[TASK on r2SCAN+rVV10 geometries] 2H-MoTe2 (space group P63/mmc) with S replacing 1% of the Te atoms (2.6×10²⁰ cm⁻³), layered bulk, periodic dopants (q = 0), undoped r2SCAN+rVV10 cell, w/o SOC (remark: not checked against measurements): conduction electron group velocity as a fraction of the undoped band's at the filling level for one electron per dopant atom, corrected for folding by the dopant superlattice = 1.02, conduction-band unfolding weight at the nominal Fermi energy for one electron per impurity = 92 %, S-projected weight of the conduction band at the E_F expected for one electron per dopant = 0.1 %, CB weight on replaced host atom (undoped, at E_F for n = N_dopant) = 0.2 %
[r²SCAN] hafnium-doped cubic SrTiO3 (space group Pm-3m), 12.5% Ti-site substitution, 2.1×10²¹ cm⁻³, neutral dopants in a periodic supercell, undoped r2SCAN lattice parameters, without SOC (remark: not checked against measurements; forms that distort the whole host were lower): conduction electron group velocity as a fraction of the undoped band's at the filling level for one electron per dopant atom, corrected for folding by the dopant superlattice = 0.98, conduction-band unfolding weight at the nominal Fermi energy for one electron per impurity = 94 %, Hf-projected weight of the conduction band at the E_F expected for one electron per dopant = 3.5 %, CB weight on replaced host atom (undoped, at E_F for n = N_dopant) = 12 %
[LAK on r2SCAN geometries] P63mc phase of InN incorporating 2.0×10²¹ C atoms per cm³ in place of 6.25% of its In atoms, periodic array of neutral dopants, undoped r2SCAN lattice, site symmetry m, no SOC (remark: not checked against measurements; the host is distorted throughout the cell; the mass is rough, as the band is strongly mixed): Fermi velocity relative to that of the undoped band, corrected for supercell zone folding = 0.85
[LAK on r2SCAN geometries] diamond (Fd-3m) with Sn_C defects at a concentration of 5.5×10²¹ cm⁻³ (site fraction 3.12%), neutral dopants in a periodic supercell, undoped r2SCAN lattice parameters, without SOC (remark: not checked against measurements): conduction electron group velocity as a fraction of the undoped band's at the filling level for one electron per dopant atom, corrected for folding by the dopant superlattice = 0.93, conduction-band unfolding weight at the nominal Fermi energy for one electron per impurity = 77 %, Sn-projected weight of the conduction band at the E_F expected for one electron per dopant = 7.6 %, CB weight on replaced host atom (undoped, at E_F for n = N_dopant) = 3.1 %
[HSE06 on r2SCAN geometries] Cl_O-doped MgZnO2 (Pmc21) at 6.25% site fraction, 2.6×10²¹ Cl/cm³, ordered alloy, periodic array of neutral dopants, site beside 2 Mg and 2 Zn, at the undoped r2SCAN lattice, site symmetry m, no spin-orbit coupling (remark: not checked against measurements; another form is close in energy, and other methods may prefer it): Fermi velocity relative to that of the undoped band, corrected for supercell zone folding = 1.04, retained spectral weight (unfolded band, Fermi surface) = 95 %, site-projected band weight on Cl (Fermi surface) = 3.2 %, fraction of the band on the replaced host atom prior to doping, at the Fermi surface = 3.6 %
[TASK on r2SCAN geometries] cubic SiC (3C, F-43m) with 6.25% of the silicon atoms replaced by titanium (3.0×10²¹ cm⁻³), neutral dopants in a periodic supercell, undoped r2SCAN lattice parameters, without SOC (remark: not checked against measurements): conduction electron group velocity as a fraction of the undoped band's at the filling level for one electron per dopant atom, corrected for folding by the dopant superlattice = 0.75, conduction-band unfolding weight at the nominal Fermi energy for one electron per impurity = 62 %, Ti-projected weight of the conduction band at the E_F expected for one electron per dopant = 42 %, CB weight on replaced host atom (undoped, at E_F for n = N_dopant) = 4.7 %
[TASK on r2SCAN geometries] hexagonal InN (P63mc) in which O substitutes for 1.39% of the N (dopant concentration 4.5×10²⁰ cm⁻³), neutral dopants in a periodic supercell, undoped r2SCAN lattice parameters, without SOC (remark: not checked against measurements): Fermi velocity relative to that of the undoped band, corrected for supercell zone folding = 0.99, retained spectral weight (unfolded band, Fermi surface) = 98 %, site-projected band weight on O (Fermi surface) = 0.8 %, fraction of the band on the replaced host atom prior to doping, at the Fermi surface = 0.9 %
[TASK on r2SCAN geometries] bulk ZnSe (F-43m) in which 1.56% of the zinc sites are occupied by aluminum (impurity density 3.4×10²⁰ cm⁻³), neutral dopants in a periodic supercell, undoped r2SCAN lattice parameters, without SOC (remark: not checked against measurements): Fermi velocity relative to that of the undoped band, corrected for supercell zone folding = 1, retained spectral weight (unfolded band, Fermi surface) = 99 %, site-projected band weight on Al (Fermi surface) = 1.0 %, fraction of the band on the replaced host atom prior to doping, at the Fermi surface = 0.7 %